Within DFT (LDA), beta-silicon nitride (relaxed from P63/m) is found to have an energy relative to the I-43d structure of -77.42 meV/atom.
γ-Ge3N4 (Fd-3m) was studied in optB86b-vdW (remark: doubtful: it includes the strain energy of another functional's geometry), where its energy relative to the I-43d structure equals -20.27 meV/atom.